Relaxed structures from a DFT study of an As dangling bond (backed by two Ga and one As) near the interface of Al2O3 on As-terminated GaAs(001)

They can include metastable forms and reference structures, such as a clean host or a free molecule. Learned potentials proposed many of the starting structures, and made any amorphous part.

A reaction's end (Al56As56Ga48H6O79), relaxed in r2SCAN:
245
Lattice="11.3358 0 0 0 11.3358 0 -0.0883 -0.3394 31.3893" pbc="T T T"
As 10.033 3.602 0.069
As 3.623 3.549 0.283
As 1.093 6.556 0.303
As 7.496 7.266 0.294
As 0.861 0.363 0.396
H 0.056 5.506 0.625
As 10.302 9.994 0.559
As 4.832 10.106 0.752
As 6.5 0.563 0.942
Ga 8.105 4.949 0.963
Ga 2.703 5.292 1.708
Ga 11.326 2.438 1.765
Ga 5.266 2.58 1.863
Ga 11.292 8.008 1.912
Ga 5.899 8.142 1.902
Ga 2.725 10.942 1.905
Ga 8.548 10.92 2.069
As 7.009 3.911 2.998
As 9.704 6.589 3.085
As 4.219 6.745 3.078
As 1.346 3.889 3.227
As 4.036 1.089 3.349
As 9.908 1.146 3.301
As 1.394 9.453 3.283
As 7.144 9.519 3.469
Ga 5.645 5.338 4.509
Ga 8.407 2.578 4.595
Ga 11.208 5.355 4.558
Ga 2.698 2.54 4.749
Ga 8.589 8.016 4.716
Ga 2.846 8.068 4.656
Ga 5.601 11.009 4.688
Ga 11.32 10.962 4.662
As 7.042 1.115 6.035
As 4.237 3.948 6.02
As 9.847 3.931 6.043
As 1.378 6.671 6.026
As 1.342 1.052 6.114
As 7.026 6.69 6.053
As 9.919 9.548 6.083
As 4.201 9.55 6.066
Ga 8.467 10.991 7.45
Ga 5.621 2.518 7.456
Ga 11.241 2.481 7.477
Ga 2.802 5.312 7.476
Ga 8.436 5.301 7.489
Ga 0.008 8.125 7.461
Ga 5.633 8.139 7.467
Ga 2.791 10.971 7.502
As 4.226 1.082 8.872
As 9.856 1.06 8.904
As 1.367 3.882 8.873
As 7.03 3.893 8.906
As 4.208 6.745 8.892
As 9.884 6.734 8.862
As 1.385 9.535 8.901
As 7.053 9.568 8.869
Ga 2.794 2.478 10.301
Ga 8.443 2.478 10.323
Ga 5.632 5.34 10.304
Ga 11.281 5.306 10.285
Ga 2.798 8.144 10.333
Ga 8.474 8.144 10.289
Ga 11.282 10.944 10.295
Ga 5.654 11.011 10.291
As 1.378 1.023 11.677
As 4.215 3.931 11.701
As 9.829 3.937 11.714
As 1.369 6.695 11.717
As 7.072 6.73 11.729
As 9.855 9.548 11.735
As 4.229 9.6 11.693
As 7.069 1.056 11.756
Ga 11.241 2.439 13.011
Ga 5.672 2.558 13.105
Ga 11.249 8.075 13.115
Ga 5.673 8.209 13.08
Ga 2.822 10.996 13.141
Ga 2.79 5.301 13.163
Ga 8.437 5.322 13.242
Ga 8.479 10.967 13.214
As 1.348 3.757 14.433
As 9.942 1.08 14.538
As 4.247 1.18 14.483
As 4.279 6.803 14.498
As 1.372 9.483 14.458
As 7.026 9.53 14.617
As 7.024 3.881 14.681
As 9.895 6.718 14.668
Ga 11.22 5.025 15.902
Ga 2.822 8.17 15.92
Ga 0.104 10.966 15.9
Ga 5.651 11.126 15.902
Ga 2.787 2.486 15.99
Ga 5.478 5.301 16.023
Ga 8.525 2.422 16.077
Ga 8.528 8.214 16.124
As 1.908 6.057 17.009
As 9.574 10.135 17.141
As 3.698 10.189 17.154
As 1.845 0.602 17.394
As 3.689 4.335 17.437
As 7.034 1.014 17.538
As 10.124 3.574 17.495
As 7.047 6.674 17.502
H 5.936 2.1 17.712
H 1.418 6.285 18.425
Al 8.707 5.202 18.582
Al 10.051 9.831 19.407
Al 4.256 10.249 19.5
O 9.75 6.105 19.678
Al 6.41 7.378 19.725
O 10.919 8.319 19.949
O 5.082 8.718 20.014
O 5.321 0.278 20.09
O 8.195 4.333 20.143
O 8.422 10.122 20.112
O 2.256 7.487 20.224
O 2.589 10.305 20.171
Al 7.282 0.116 20.28
O 2.742 1.982 20.257
Al 1.492 0.564 20.4
O 5.487 3.242 20.412
Al 1.208 9.066 20.384
O 0.075 10.646 20.403
O 8.269 1.594 20.545
O 5.148 6.241 20.466
Al 4.456 1.786 20.572
O 0.272 1.957 20.597
O 0.367 4.626 20.61
Al 3.959 7.538 20.707
Al 7.255 3.059 20.798
O 2.856 4.679 20.8
Al 1.56 5.907 20.77
O 7.763 7.735 20.786
Al 1.547 3.263 20.928
Al 9.899 4.751 20.914
Al 9.61 7.412 20.909
Al 4.602 4.681 21.142
Al 9.996 1.657 21.272
Al 7.888 9.228 21.855
O 9.707 3.264 22.058
O 9.625 8.896 22.138
O 7.217 10.91 22.106
O 9.742 6.047 22.162
O 1.082 9.05 22.159
O 1.791 0.612 22.273
O 4.42 1.698 22.344
O 3.784 7.707 22.44
Al 10.951 10.12 22.372
O 10.154 0.398 22.482
O 1.342 6.367 22.492
O 7.025 2.899 22.572
O 1.496 3.442 22.872
O 4.841 4.487 22.865
O 4.158 10.234 22.939
Al 3.426 0.386 23.011
Al 2.089 7.909 23.01
O 6.699 8.513 23.159
Al 4.96 8.802 23.261
Al 5.476 2.606 23.447
Al 8.577 3.058 23.409
Al 1.363 1.797 23.554
Al 7.523 0.213 23.739
Al 1.328 5.058 23.684
Al 9.526 5.925 23.887
O 8.645 1.541 24.218
O 11.227 10.336 24.172
O 6.02 0.918 24.349
O 8.49 4.499 24.368
O 8.759 7.391 24.442
Al 10.061 0.409 24.511
O 2.768 1.145 24.481
O 8.672 10.406 24.542
O -0.018 1.801 24.59
Al 4.641 5.038 24.603
O 11.108 5.378 24.618
O 2.786 5.599 24.568
O 2.079 8.488 24.664
Al 6.762 7.654 24.819
O 4.948 8.241 24.935
O 5.141 3.341 24.991
O 6.299 5.928 25.034
Al 9.126 8.884 25.328
Al 0.796 9.525 25.385
Al 3.508 9 25.794
Al 7.491 4.85 25.866
O 4.252 10.602 25.939
Al 5.621 0.366 25.987
Al 2.87 0.556 26.168
O 7.59 8.512 26.263
O 10.741 8.752 26.271
Al 0.002 1.985 26.37
Al 10.832 5.156 26.441
Al 2.753 6.026 26.351
O 1.91 10.364 26.393
O 10.306 0.521 26.472
O 4.149 5.004 26.479
O 8.997 5.623 26.58
O 4.479 1.53 26.828
O 1.727 1.881 26.793
Al 4.866 3.408 26.784
O 6.994 0.014 26.91
O 10.647 3.491 26.91
O 1.148 5.641 26.925
O 3.175 7.679 26.95
O 6.627 3.871 27.105
Al 7.727 8.408 27.991
Al 11.118 8.704 28.084
Al 10.321 0.336 28.238
O 3.719 3.138 28.444
Al 8.831 5.629 28.35
Al 1.795 2.403 28.524
O 7.445 6.74 28.5
Al 6.927 0.131 28.623
O 10.561 5.546 28.606
O 9.419 8.636 28.605
Al 4.446 1.383 28.725
O 11.201 1.793 28.663
O 1.034 7.64 28.664
Al 2.943 7.729 28.737
O 0.178 10.364 28.653
O 6.219 1.891 28.944
Al 10.557 3.55 28.897
O 8.613 3.967 28.87
Al 1.037 5.762 28.855
O 5.121 -0.265 28.972
O 8.804 0.061 29.108
O 2.654 0.894 29.06
Al 6.877 3.556 29.088
O 1.067 3.919 29.081
O 2.875 5.928 29.082
O 4.82 7.834 29.249
O 7.138 9.551 29.23
O 5.559 4.952 29.297
O 2.901 9.441 29.382
Al 1.726 10.769 29.54
Al 3.865 4.518 29.608
Al 6.064 6.604 29.692
Al 4.703 9.56 29.744
Al 8.826 9.773 29.931
H 6.719 0.469 30.87
O 6.96 3.558 30.957
H 9.053 2.051 31.233
H 6.033 3.581 31.261

A reaction's end (Al56As56Ga48H6O79), relaxed in r2SCAN:
245
Lattice="11.3358 0 0 0 11.3358 0 -0.0883 -0.3394 31.3893" pbc="T T T"
As 9.651 3.554 0.075
As 3.606 3.535 0.257
As 1.125 6.528 0.287
As 7.527 7.284 0.336
As 0.931 0.32 0.431
H 0.058 5.467 0.512
As 10.268 9.962 0.566
As 4.869 10.074 0.72
As 6.508 0.526 1.053
Ga 8.55 5.304 1.465
Ga 11.19 2.476 1.635
Ga 5.363 2.711 1.713
Ga 2.694 5.265 1.714
Ga 0.023 8.046 1.829
Ga 5.894 8.126 1.906
Ga 2.798 10.949 1.899
Ga 8.581 10.86 2.202
As 7.072 3.937 3.024
As 4.232 6.703 3.084
As 1.335 3.808 3.169
As 9.861 6.646 3.168
As 4.191 1.107 3.271
As 9.954 1.135 3.325
As 1.449 9.442 3.272
As 7.138 9.447 3.521
Ga 5.652 5.295 4.527
Ga 8.42 2.537 4.605
Ga 11.289 5.244 4.591
Ga 2.757 2.499 4.683
Ga 2.863 8.034 4.652
Ga 0.028 10.938 4.656
Ga 5.631 10.983 4.711
Ga 8.569 7.982 4.778
As 4.239 3.913 6.022
As 1.401 6.641 6.033
As 1.405 1.025 6.09
As 7.066 1.084 6.058
As 9.861 3.89 6.059
As 7.034 6.632 6.087
As 4.215 9.521 6.069
As 9.953 9.52 6.081
Ga 11.287 2.445 7.465
Ga 5.633 2.49 7.46
Ga 2.818 5.28 7.485
Ga 8.463 5.264 7.516
Ga 0.026 8.093 7.469
Ga 5.652 8.12 7.476
Ga 2.817 10.943 7.508
Ga 8.497 10.96 7.458
As 9.892 1.033 8.899
As 4.244 1.056 8.881
As 1.385 3.854 8.881
As 7.044 3.86 8.916
As 4.226 6.719 8.895
As 9.904 6.711 8.875
As 1.403 9.509 8.903
As 7.075 9.545 8.876
Ga 8.469 2.448 10.321
Ga 2.813 2.453 10.308
Ga 5.65 5.317 10.311
Ga 11.299 5.28 10.293
Ga 2.816 8.12 10.336
Ga 8.491 8.122 10.3
Ga 11.303 10.918 10.301
Ga 5.675 10.989 10.297
As 1.393 1.002 11.684
As 4.229 3.912 11.707
As 9.843 3.916 11.718
As 1.384 6.675 11.72
As 7.086 6.71 11.735
As 9.871 9.529 11.742
As 4.244 9.579 11.695
As 7.09 1.036 11.759
Ga 11.255 2.421 13.015
Ga 5.691 2.541 13.106
Ga 11.264 8.055 13.119
Ga 5.686 8.191 13.084
Ga 2.837 10.976 13.145
Ga 2.802 5.284 13.168
Ga 8.452 5.304 13.246
Ga 8.494 10.951 13.22
As 1.356 3.745 14.437
As 9.952 1.069 14.543
As 4.261 1.165 14.481
As 4.287 6.79 14.5
As 1.382 9.467 14.464
As 7.035 9.518 14.618
As 7.035 3.868 14.684
As 9.906 6.704 14.672
Ga 11.228 5.013 15.91
Ga 2.832 8.157 15.927
Ga 0.111 10.953 15.902
Ga 5.661 11.114 15.906
Ga 2.8 2.473 15.984
Ga 5.487 5.292 16.023
Ga 8.534 2.413 16.082
Ga 8.534 8.204 16.125
As 1.923 6.039 17.013
As 9.572 10.131 17.137
As 3.703 10.184 17.155
As 1.851 0.597 17.388
As 3.704 4.317 17.434
As 7.038 1.01 17.54
As 10.116 3.579 17.507
As 7.037 6.685 17.5
H 5.942 2.099 17.705
H 1.437 6.264 18.432
Al 8.693 5.216 18.579
Al 10.038 9.853 19.409
Al 4.246 10.274 19.503
O 9.732 6.128 19.672
Al 6.395 7.407 19.72
O 10.905 8.341 19.952
O 5.074 8.748 20.021
O 5.31 0.306 20.086
O 8.181 4.355 20.144
O 8.411 10.15 20.116
O 2.725 2.007 20.243
O 2.242 7.516 20.216
O 2.578 10.329 20.169
Al 7.268 0.141 20.285
Al 1.478 0.587 20.393
O 5.476 3.266 20.409
O 5.127 6.274 20.444
Al 1.196 9.091 20.382
O 0.064 10.668 20.394
O 8.251 1.619 20.556
Al 4.44 1.813 20.56
O 0.257 1.981 20.593
O 0.353 4.651 20.6
Al 3.943 7.571 20.707
Al 7.24 3.087 20.809
O 2.841 4.706 20.78
Al 1.545 5.935 20.758
O 7.745 7.761 20.786
Al 1.534 3.29 20.913
Al 9.886 4.774 20.908
Al 9.593 7.436 20.902
Al 4.589 4.715 21.12
Al 9.983 1.678 21.275
Al 7.872 9.252 21.861
O 9.694 3.288 22.055
O 9.608 8.915 22.138
O 7.204 10.937 22.114
O 9.736 6.074 22.154
O 1.071 9.074 22.158
O 1.776 0.637 22.261
O 4.397 1.72 22.332
O 3.761 7.732 22.442
Al 10.937 10.131 22.378
O 10.148 0.414 22.482
O 1.323 6.39 22.482
O 7.005 2.935 22.586
O 4.84 4.556 22.838
O 1.495 3.472 22.855
O 4.151 10.262 22.922
Al 3.405 0.406 23.002
Al 2.066 7.929 23.019
O 6.677 8.54 23.164
Al 4.935 8.827 23.265
Al 5.443 2.626 23.438
Al 8.569 3.086 23.408
Al 1.355 1.829 23.537
Al 7.506 0.245 23.749
Al 1.31 5.081 23.673
Al 9.531 5.967 23.878
O 8.638 1.568 24.213
O 11.203 10.336 24.179
O 6.008 0.967 24.359
O 8.493 4.539 24.355
Al 10.058 0.431 24.5
O 2.741 1.154 24.473
O 8.755 7.421 24.452
O -0.037 1.856 24.553
Al 4.594 5.085 24.571
O 11.1 5.4 24.62
O 2.752 5.636 24.569
O 8.649 10.435 24.556
O 2.04 8.495 24.678
Al 6.73 7.693 24.821
O 4.935 3.346 24.935
O 4.914 8.264 24.938
O 6.279 5.959 25.006
Al 9.107 8.915 25.35
Al 0.759 9.537 25.416
Al 7.497 4.925 25.821
Al 3.469 9.032 25.809
O 4.239 10.625 25.926
Al 5.593 0.402 25.997
Al 2.849 0.575 26.163
Al -0.011 2.031 26.335
O 7.564 8.531 26.269
O 10.706 8.778 26.321
O 10.363 0.528 26.415
Al 10.818 5.159 26.444
Al 2.722 6.067 26.36
O 1.91 10.375 26.384
O 4.136 5.069 26.473
O 8.991 5.653 26.597
Al 4.712 3.413 26.711
O 4.432 1.549 26.827
O 1.708 1.915 26.777
O 10.609 3.504 26.921
O 6.546 3.87 26.939
O 1.124 5.649 26.947
O 6.925 0.11 26.973
O 3.156 7.708 26.97
Al 7.707 8.399 27.999
Al 10.373 0.299 28.171
Al 11.073 8.692 28.16
O 3.717 3.181 28.41
Al 8.834 5.673 28.378
Al 1.716 2.386 28.527
O 7.411 6.725 28.489
Al 6.912 0.209 28.707
Al 4.418 1.431 28.741
O 11.187 1.793 28.652
Al 6.804 3.61 28.707
O 10.544 5.528 28.668
O 1.027 7.637 28.704
O 9.366 8.611 28.681
O 0.223 10.35 28.653
O 8.814 -0.073 28.823
Al 2.963 7.725 28.769
O 8.491 4.023 28.853
Al 1.037 5.757 28.887
O 5.113 -0.184 29.037
O 2.633 0.915 29.048
O 6.194 2 28.987
Al 10.531 3.552 29.002
O 1.045 3.91 29.123
O 2.892 5.91 29.072
O 6.99 9.476 29.208
O 4.834 7.761 29.295
O 5.648 4.869 29.391
O 2.992 9.444 29.364
Al 1.781 10.741 29.545
Al 3.89 4.508 29.62
Al 6.106 6.567 29.745
Al 4.862 9.537 29.683
Al 8.66 9.866 29.969
O 7.401 0.156 30.734
H 10.15 0.491 30.716
H 9.804 1.165 30.772
H 7.984 0.944 30.863

A reaction's end (Al56As56Ga48H6O79), relaxed in r2SCAN:
245
Lattice="11.3358 0 0 0 11.3358 0 -0.0883 -0.3394 31.3893" pbc="T T T"
As 9.607 3.428 0.032
As 3.522 3.688 0.341
As 1.066 6.578 0.284
As 7.503 7.264 0.326
As 0.811 0.352 0.379
H 0.014 5.506 0.507
As 10.222 10.019 0.6
As 4.833 10.126 0.698
As 6.467 0.584 1.037
Ga 8.522 5.233 1.415
Ga 11.136 2.492 1.639
Ga 5.271 2.76 1.734
Ga 2.627 5.375 1.773
Ga 11.293 8.075 1.831
Ga 5.858 8.158 1.881
Ga 2.709 10.976 1.873
Ga 8.514 10.925 2.216
As 7.021 3.949 3.028
As 9.803 6.635 3.14
As 4.198 6.767 3.111
As 1.277 3.848 3.177
As 4.12 1.121 3.258
As 9.919 1.162 3.346
As 1.398 9.463 3.269
As 7.093 9.469 3.509
Ga 5.612 5.324 4.528
Ga 8.375 2.565 4.615
Ga 11.231 5.268 4.599
Ga 2.7 2.526 4.677
Ga 2.827 8.082 4.668
Ga -0.013 10.956 4.666
Ga 5.575 11.001 4.699
Ga 8.522 7.985 4.754
As 7.019 1.099 6.05
As 4.196 3.931 6.014
As 1.359 6.668 6.028
As 1.363 1.046 6.096
As 9.814 3.914 6.073
As 6.994 6.654 6.091
As 9.906 9.524 6.07
As 4.175 9.556 6.087
Ga 8.454 10.971 7.448
Ga 5.592 2.509 7.456
Ga 11.245 2.466 7.469
Ga 2.779 5.301 7.478
Ga 8.42 5.287 7.527
Ga -0.014 8.111 7.468
Ga 5.614 8.141 7.48
Ga 2.777 10.974 7.521
As 9.852 1.044 8.895
As 4.211 1.079 8.89
As 1.35 3.873 8.881
As 7.004 3.874 8.919
As 4.189 6.734 8.894
As 9.87 6.728 8.881
As 1.366 9.527 8.904
As 7.041 9.561 8.88
Ga 2.78 2.475 10.313
Ga 8.434 2.461 10.32
Ga 5.614 5.333 10.313
Ga 11.268 5.297 10.296
Ga 2.783 8.136 10.336
Ga 8.46 8.14 10.304
Ga 11.268 10.934 10.302
Ga 5.644 11.006 10.301
As 1.363 1.016 11.684
As 4.2 3.928 11.713
As 9.814 3.926 11.718
As 1.357 6.688 11.724
As 7.057 6.723 11.737
As 9.843 9.543 11.746
As 4.215 9.592 11.696
As 7.062 1.049 11.764
Ga 11.228 2.434 13.018
Ga 5.664 2.554 13.11
Ga 11.239 8.069 13.123
Ga 5.66 8.205 13.087
Ga 2.81 10.99 13.146
Ga 2.777 5.299 13.174
Ga 8.425 5.316 13.246
Ga 8.469 10.962 13.225
As 1.334 3.753 14.44
As 9.931 1.078 14.547
As 4.238 1.175 14.485
As 4.267 6.801 14.506
As 1.361 9.478 14.467
As 7.014 9.526 14.624
As 7.013 3.878 14.687
As 9.884 6.712 14.672
Ga 11.208 5.021 15.912
Ga 2.812 8.167 15.929
Ga 0.093 10.963 15.909
Ga 5.643 11.125 15.907
Ga 2.778 2.483 15.991
Ga 5.469 5.3 16.029
Ga 8.515 2.421 16.084
Ga 8.52 8.21 16.128
As 1.899 6.052 17.015
As 9.559 10.134 17.147
As 3.691 10.189 17.159
As 1.837 0.601 17.398
As 3.681 4.33 17.44
As 7.025 1.016 17.544
As 10.109 3.574 17.506
As 7.038 6.677 17.505
H 5.927 2.102 17.716
H 1.412 6.278 18.433
Al 8.696 5.208 18.589
Al 10.047 9.843 19.412
Al 4.257 10.261 19.503
O 9.748 6.115 19.675
Al 6.411 7.395 19.726
O 10.919 8.331 19.948
O 5.085 8.734 20.017
O 5.321 0.29 20.095
O 8.42 10.143 20.125
O 8.191 4.349 20.159
O 2.257 7.499 20.22
O 2.59 10.317 20.172
Al 7.276 0.133 20.297
O 2.745 1.995 20.254
Al 1.494 0.575 20.396
O 5.492 3.252 20.421
Al 1.21 9.076 20.381
O 0.076 10.656 20.401
O 5.149 6.259 20.458
O 8.265 1.609 20.559
Al 4.458 1.799 20.574
O 0.275 1.969 20.599
O 0.374 4.638 20.605
Al 3.96 7.553 20.705
Al 7.255 3.075 20.822
O 2.864 4.693 20.797
Al 1.566 5.919 20.771
O 7.766 7.751 20.785
Al 1.554 3.277 20.922
Al 9.905 4.762 20.911
Al 9.612 7.423 20.906
Al 4.611 4.7 21.14
Al 9.999 1.665 21.275
Al 7.891 9.246 21.858
O 9.71 3.274 22.056
O 9.627 8.906 22.136
O 7.215 10.929 22.125
O 9.767 6.061 22.158
O 1.087 9.058 22.157
O 1.793 0.625 22.268
O 4.419 1.7 22.345
O 3.782 7.718 22.439
Al 10.956 10.122 22.372
O 10.162 0.402 22.483
O 1.35 6.376 22.494
O 7.021 2.912 22.6
O 1.516 3.462 22.865
O 4.868 4.526 22.856
O 4.155 10.243 22.937
Al 3.421 0.392 23.014
Al 2.089 7.92 23.016
O 6.694 8.526 23.152
Al 4.954 8.813 23.261
Al 8.59 3.068 23.412
Al 1.374 1.818 23.541
Al 5.461 2.599 23.462
Al 1.343 5.07 23.689
Al 7.516 0.231 23.764
Al 9.566 5.95 23.883
O 8.654 1.552 24.221
O 11.225 10.324 24.175
O 6.022 0.949 24.39
O 8.525 4.522 24.355
O 8.77 7.404 24.431
Al 10.073 0.414 24.492
O 2.759 1.146 24.484
O -0.027 1.844 24.545
O 8.672 10.418 24.545
Al 4.626 5.055 24.588
O 11.133 5.394 24.635
O 2.796 5.613 24.577
O 2.068 8.48 24.676
Al 6.754 7.674 24.803
O 4.942 8.252 24.934
O 4.939 3.313 24.961
O 6.305 5.94 25.003
Al 9.131 8.895 25.324
Al 0.785 9.522 25.405
Al 7.534 4.921 25.814
Al 3.499 9.022 25.804
O 4.266 10.616 25.94
Al 5.63 0.383 26.043
Al 2.865 0.561 26.17
O 7.587 8.521 26.245
Al -0.008 2.027 26.32
O 10.728 8.748 26.298
O 10.375 0.518 26.417
Al 2.772 6.051 26.361
O 1.93 10.361 26.377
O 4.184 5.054 26.494
Al 10.856 5.161 26.471
O 9.018 5.677 26.576
Al 4.718 3.383 26.743
O 1.709 1.905 26.779
O 7.023 0.096 26.948
O 4.468 1.523 26.893
O 10.619 3.498 26.922
O 6.591 3.846 26.93
O 1.185 5.615 26.941
O 3.196 7.696 26.965
Al 7.717 8.383 27.969
Al 11.094 8.641 28.126
Al 10.406 0.278 28.17
O 3.706 3.154 28.424
Al 8.895 5.77 28.356
Al 1.667 2.372 28.533
O 7.396 6.716 28.459
O 10.601 5.588 28.594
O 0.22 10.297 28.627
Al 7.016 0.106 28.683
O 11.175 1.78 28.672
Al 6.925 3.682 28.669
O 1.072 7.627 28.682
O 9.39 8.519 28.664
Al 4.262 1.327 28.834
O 8.582 4.12 28.845
Al 2.989 7.714 28.761
O 5.173 -0.223 28.904
O 8.902 -0.116 28.911
Al 1.078 5.747 28.874
O 2.529 0.856 29.036
O 6.629 1.987 29.029
Al 10.511 3.55 29.007
O 1.024 3.908 29.13
O 2.925 5.899 29.082
O 7.056 9.478 29.181
O 4.854 7.772 29.281
O 5.681 4.824 29.381
O 2.993 9.437 29.364
Al 3.903 4.478 29.636
Al 1.728 10.68 29.559
Al 6.104 6.552 29.73
Al 4.851 9.551 29.666
H 5.911 1.919 29.82
Al 8.719 9.777 29.982
H 4.826 1.76 30.315
O 7.396 0.13 30.758
H 8.027 0.888 30.878

A reaction's end (Al56As56Ga48H6O79), relaxed in r2SCAN:
245
Lattice="11.3358 0 0 0 11.3358 0 -0.0883 -0.3394 31.3893" pbc="T T T"
As 9.681 3.475 0.01
As 7.606 7.395 0.193
As 3.575 3.521 0.287
As 1.118 6.54 0.3
As 0.869 0.377 0.363
H 0.055 5.489 0.562
As 10.353 9.979 0.578
As 4.832 10.163 0.732
As 6.539 0.574 0.972
Ga 8.633 5.298 1.375
Ga 11.192 2.498 1.608
Ga 5.349 2.684 1.744
Ga 2.695 5.273 1.709
Ga 5.926 8.222 1.839
Ga 0.064 8.081 1.855
Ga 2.752 11.02 1.896
Ga 8.579 10.932 2.079
As 7.076 3.986 2.963
As 4.274 6.744 3.017
As 9.853 6.68 3.129
As 1.311 3.846 3.167
As 4.115 1.172 3.295
As 9.95 1.157 3.281
As 1.463 9.492 3.282
As 7.158 9.53 3.458
Ga 5.664 5.331 4.486
Ga 8.422 2.582 4.553
Ga 11.271 5.283 4.575
Ga 2.909 8.074 4.614
Ga 0.008 10.974 4.646
Ga 2.705 2.542 4.698
Ga 8.545 8.027 4.729
Ga 5.606 11.04 4.662
As 7.06 1.127 6.012
As 9.851 3.92 6.038
As 4.233 3.955 5.99
As 1.412 6.686 5.989
As 4.231 9.562 6.049
As 1.372 1.055 6.096
As 7.027 6.672 6.056
As 9.938 9.543 6.054
Ga 5.628 2.527 7.427
Ga 0.029 8.124 7.438
Ga 8.482 10.995 7.425
Ga 11.266 2.479 7.462
Ga 2.817 5.32 7.456
Ga 8.454 5.299 7.489
Ga 5.652 8.153 7.46
Ga 2.811 10.973 7.487
As 9.905 6.739 8.849
As 4.242 1.089 8.856
As 9.873 1.06 8.884
As 1.382 3.891 8.858
As 7.036 3.893 8.893
As 4.22 6.753 8.877
As 1.398 9.538 8.883
As 7.072 9.578 8.858
Ga 2.808 2.484 10.287
Ga 8.454 2.477 10.307
Ga 5.642 5.345 10.293
Ga 11.295 5.309 10.276
Ga 2.809 8.148 10.322
Ga 8.492 8.151 10.278
Ga 11.295 10.946 10.283
Ga 5.668 11.019 10.28
As 1.389 1.029 11.665
As 7.081 1.061 11.748
As 4.224 3.937 11.693
As 9.838 3.94 11.702
As 1.379 6.701 11.709
As 7.084 6.738 11.716
As 4.239 9.607 11.681
As 9.867 9.554 11.728
Ga 11.248 2.442 13.003
Ga 5.682 2.563 13.098
Ga 11.258 8.079 13.109
Ga 5.683 8.216 13.071
Ga 2.831 11.002 13.132
Ga 2.797 5.306 13.157
Ga 8.445 5.327 13.232
Ga 8.487 10.972 13.21
As 1.35 3.765 14.427
As 9.947 1.088 14.535
As 4.255 1.186 14.476
As 4.287 6.81 14.49
As 1.376 9.491 14.452
As 7.031 9.538 14.615
As 7.03 3.889 14.674
As 9.899 6.725 14.662
Ga 11.22 5.032 15.902
Ga 2.826 8.176 15.911
Ga 0.108 10.974 15.9
Ga 5.654 11.133 15.905
Ga 2.79 2.491 15.98
Ga 5.483 5.309 16.019
Ga 8.53 2.432 16.077
Ga 8.531 8.221 16.125
As 1.913 6.064 17
As 9.575 10.144 17.144
As 3.694 10.199 17.152
As 1.846 0.615 17.39
As 3.693 4.34 17.429
As 7.031 1.03 17.543
As 10.12 3.588 17.5
As 7.044 6.682 17.504
H 5.935 2.117 17.709
H 1.433 6.303 18.416
Al 8.697 5.207 18.597
Al 10.028 9.848 19.418
Al 4.229 10.268 19.502
O 9.739 6.111 19.695
Al 6.385 7.397 19.72
O 10.89 8.334 19.957
O 5.056 8.737 20.017
O 5.297 0.297 20.092
O 8.396 10.148 20.118
O 8.184 4.341 20.163
O 2.224 7.49 20.233
O 2.565 10.316 20.187
Al 7.258 0.144 20.284
O 2.718 1.984 20.287
Al 1.468 0.571 20.444
O 5.476 3.255 20.435
Al 1.181 9.073 20.395
O 0.053 10.657 20.422
O 5.119 6.262 20.455
O 8.25 1.613 20.58
Al 4.438 1.803 20.585
O 0.25 1.964 20.628
O 0.351 4.627 20.629
Al 3.931 7.556 20.706
Al 7.242 3.08 20.841
O 2.84 4.682 20.822
Al 1.541 5.908 20.794
O 7.741 7.752 20.778
Al 9.885 4.76 20.936
Al 9.585 7.421 20.919
Al 1.527 3.266 20.961
Al 4.59 4.705 21.149
Al 9.977 1.67 21.313
Al 7.859 9.253 21.844
O 9.686 3.28 22.093
O 9.591 8.909 22.137
O 7.185 10.938 22.113
O 9.737 6.058 22.179
O 1.056 9.053 22.171
O 1.765 0.626 22.316
O 4.409 1.709 22.357
O 3.75 7.728 22.44
Al 10.922 10.115 22.389
O 10.154 0.406 22.516
O 1.314 6.365 22.513
O 7.006 2.925 22.62
O 1.475 3.445 22.906
O 4.855 4.545 22.865
Al 3.406 0.412 23.035
Al 2.057 7.908 23.027
O 4.128 10.257 22.981
O 6.662 8.527 23.134
Al 4.923 8.818 23.265
Al 5.441 2.624 23.472
Al 8.563 3.085 23.455
Al 1.344 1.809 23.611
Al 7.497 0.247 23.746
Al 1.308 5.062 23.718
Al 9.549 5.934 23.91
O 8.636 1.557 24.24
O 11.154 10.268 24.202
O 6.012 0.958 24.403
O 8.499 4.526 24.417
O 8.766 7.405 24.42
Al 10.04 0.405 24.534
O 2.77 1.161 24.514
O 8.634 10.426 24.52
Al 4.613 5.082 24.599
O 2.766 5.62 24.582
O -0.032 1.784 24.652
O 11.103 5.362 24.667
O 2.037 8.463 24.685
Al 6.743 7.681 24.775
O 4.919 8.262 24.937
O 4.928 3.338 24.969
O 6.3 5.959 25.015
Al 9.141 8.912 25.275
Al 0.762 9.504 25.42
Al 3.475 9.033 25.814
Al 7.52 4.963 25.896
O 4.275 10.618 26.019
Al 5.65 0.379 26.052
Al 2.874 0.554 26.191
O 7.581 8.56 26.183
O 10.698 8.742 26.323
O 1.935 10.353 26.345
Al 2.733 6.057 26.367
O 10.309 0.433 26.475
Al -0.046 1.935 26.461
O 4.167 5.092 26.487
Al 10.809 5.112 26.52
O 9.02 5.696 26.642
Al 4.713 3.424 26.745
O 1.708 1.851 26.814
O 7.045 -0.008 26.925
O 4.523 1.552 26.898
O 10.57 3.444 26.984
O 6.535 3.904 26.988
O 1.154 5.58 26.953
O 3.145 7.707 26.97
Al 7.678 8.293 27.866
Al 11.079 8.573 28.122
Al 10.39 0.138 28.232
O 7.219 6.682 28.313
O 3.584 3.216 28.373
Al 1.823 2.403 28.526
Al 8.891 5.9 28.455
Al 7.249 -0.221 28.61
O 10.595 5.453 28.634
O 9.386 7.991 28.638
O 0.288 10.217 28.609
O 11.163 1.683 28.654
O 1.041 7.581 28.702
Al 4.447 1.435 28.783
Al 6.715 3.926 28.77
Al 2.937 7.736 28.767
Al 1.056 5.707 28.886
O 9.059 10.573 28.908
Al 10.553 3.517 29.002
O 8.375 4.311 29.012
O 5.331 -0.137 29.05
O 2.695 0.891 29.068
O 2.874 5.922 29.099
O 1.049 3.852 29.154
O 7.078 9.315 29.185
O 7.854 1.342 29.292
O 5.826 2.473 29.274
O 4.762 7.876 29.297
O 2.956 9.493 29.331
H 6.765 1.895 29.433
O 5.499 5.061 29.44
Al 1.747 10.757 29.531
Al 3.821 4.503 29.651
Al 6.038 6.712 29.677
Al 4.75 9.639 29.71
H 8.384 1.508 30.102
Al 8.785 9.151 30.069
H 6.791 0.303 30.909
